When the reaction RuCl2(CO)3* → RuCl2(CO)2* + CO* on Ru(0001) precovered with 7.9 NH per nm² (1.02 nm² cell) is calculated with harmonic transition-state theory on r2SCAN+rVV10//rev-vdW-DF2 (remark: the same calculation in rev-vdW-DF2 missed its lab check on clean surfaces' barriers; the barrier may be too high, as the path starts above the reactants' lowest state; the layer rearranges into a higher form than its reference, and a lower one may exist; may be too fast, as any rise to the separated fragments isn't counted), the log10 of the reactive sticking coefficient at 300 °C, neglecting site blocking by the layer is 0.0.